First-principles data

According to HSE06, silicon substituting for gallium paired with silicon substituting for gallium (Si_Ga–Si_Ga) in beta-gallium oxide in C2/m has a binding energy for Fermi level at the host's own trapped hole's level (positive = bound) of -0.30 eV, a binding energy for EF at midgap (positive = bound) of -0.30 eV, a binding energy for EF at the CBM (positive = bound) of -0.30 eV and a binding energy for neutral pair from neutral constituents (positive = bound) of -0.30 eV.

At the r²SCAN with HSE06 band edges level, F on O's site in coesite (SiO2) in C2/c (site 8f at 0.21 0.46 0.98, in the growth that favours it most) shows a formation energy ΔEf with the Fermi level at the center of the bandgap of 1.09 eV.

At the r²SCAN+rVV10 level, orthorhombic Ba(NH3)2(BH4)2 in Pnc2 shows a layer exfoliation energy of 16.0 meV/Å², an exfoliation energy per atom of 23 meV/atom, an ionisation energy I of the free-standing layer of 6.90 eV and an E_vac − E_CBM (monolayer) of 0.84 eV.

According to r²SCAN+rVV10, NiAs-type scandium monotelluride (10-10) in P6_3/mmc (terminated by Te over 2 Sc) has a surface energy σ of 0.81 J/m2.

According to r²SCAN with HSE06 band edges, Cu on Mg's site in K2MgH4 in I4/mmm (in equilibrium with the phases into which the crystal would decompose) (remark: further charges may be stable) has a formation energy ΔEf with the Fermi level at the center of the bandgap of 2.49 eV.

According to r2SCAN, monoclinic CaBiO2F (10-1) in P2_1/m (terminated by O over CaBi) has a theoretical surface electronic gap of 2.97 eV.

At the r2SCAN level, cubic rubidium cadmium fluoride (100) (terminated by a half-occupied layer of RbF over CdF2) shows an outward relaxation of surface Rb atoms relative to the slab center of -0.21 Å and an outward relaxation of surface F atoms relative to the slab center of -0.05 Å.

At the r²SCAN+rVV10 with HSE06 band edges level, interstitial H in InGaAlSb3 in Imm2 (in the growth that favours it most) shows an E_f(q = +1, EF = E_VBM) of 1.44 eV, an E_f(q = 0, EF = E_VBM) of 2.19 eV and an E_f(q = -1, EF = E_VBM) of 2.26 eV.

According to r²SCAN with HSE06 band edges, a sulfur self-interstitial (S_i) in vysotskite (palladium sulfide) (defect formation energy minimized over growth conditions) has an E_f(q = +3, EF = E_VBM) of 0.73 eV, an E_f(q = +2, EF = E_VBM) of 0.45 eV, an E_f(q = +1, EF = E_VBM) of 1.23 eV and an E_f(q = 0, EF = E_VBM) of 2.07 eV.

At the r2SCAN level, Sr2NiO4 in Fd-3m shows a dNN(Ni–O) of 1.85 Å and a dNN(Sr–O) of 2.50 Å.

According to r²SCAN+rVV10, the (001) facet of orthorhombic BaCu2Te2 (barium copper telluride) in Pnma (terminated by Ba over Te, from the bulk band edges) has an ionization potential (IP) of 3.02 eV.

At the HSE06 level, monoclinic praseodymium scandium borate (10-2) (terminated by a half-occupied layer of B4O12 over PrSc3, from the bulk band edges) (remark: 4f levels left out) shows an ionization potential (IP) of 8.60 eV.

At the r²SCAN with HSE06 band edges level, cerium substituting for zinc (Ce_Zn) in ilmenite-type zinc metatitanate in R-3 (defect formation energy minimized over growth conditions) shows a formation energy ΔEf with the Fermi level at the center of the bandgap of -0.26 eV.

According to HSE06, monoclinic RhSbS3 in P2_1/m has a theoretical electronic band gap of a single layer of 1.06 eV.

According to r²SCAN+U, triclinic K2Mn(SO4)2·2H2O (100) in P-1 (terminated by O over O, O and H, from the bulk band edges) has an ionization potential (IP) of 5.91 eV.

At the r2SCAN level, the (33-1) surface of Zn3TeS2 in Cc (ending in Zn over Zn2TeS2, from the bulk band edges) shows an ionization potential (IP) of 5.78 eV.

At the HSE06 level, the (0001) facet of rhombohedral VFe4AlSi2 (vanadium iron aluminum silicide) in R-3m (terminated by Al over Fe, from the bulk band edges) shows an ionization potential (IP) of 4.74 eV.

At the r²SCAN+rVV10 level, the (11-20) surface of KGaBr4 in R3c (ending in half a plane of Br over half a plane of Br and K, from the bulk band edges) shows an ionization potential (IP) of 7.41 eV.

According to r2SCAN, a random alloy of Mg0.875Cu0.125O in Fm-3m has an E_f of -2.67 eV/atom.

According to r2SCAN, the (211) facet of cubic Y4Si3 (yttrium silicide) in I-43d (terminated by Y over Y and Si and, on the other side, terminated by Y over Si) has a surface energy γ̄ (mean of top and bottom surfaces) of 1.34 J/m2 and a mean tensile surface stress averaged over in-plane directions of 0.7 N/m.

At the r2SCAN level, a random substitutional alloy of In0.25Dy0.75TaO4 in P2/c shows a heat of mixing of 16.1 meV/atom, an enthalpic interaction parameter of 0.515 eV per shared site, a crystallographic density Dx of 8.89 g/cm3 and a V/V_Vegard − 1 of 1.1 %.

According to r²SCAN with HSE06 band edges, an oxygen vacancy defect (v_O) in monoclinic Sc2(SeO3)2(SeO4) in P2_1/c (Wyckoff 4e, x = 0.27, y = 0.72, z = 0.88, equilibrated with the competing phases the compound would decompose into) (remark: further charges may be stable; From another starting structure this defect rearranged the whole cell, so a lower form exists, its energies are upper limits, and its levels may be wrong) has a formation energy ΔEf with the Fermi level at the center of the bandgap of 0.62 eV.

At the r²SCAN with HSE06 band edges level, oxygen substituting for arsenic (O_As) in monoclinic Ti2Ir2BiAs (titanium iridium bismuth arsenide) in Pm (Wyckoff 1b, (x, y, z) = (0.12, 0.5, 0.88)) (remark: further charges may be stable) shows a number of singly occupied orbitals in the 0 charge state of 1, a number of singly occupied orbitals in the -1 charge state of 0.00, a number of singly occupied orbitals in the -2 charge state of 1 and a number of singly occupied orbitals in the -3 charge state of 0.00.

According to HSE06, interstitial hydrogen (H_i) in monoclinic Li2B6O9F2 in Cc has a charge-state transition level (+/-) referenced to the VBM of 4.44 eV and a charge-state transition level (+/-) under the CBM of 3.68 eV.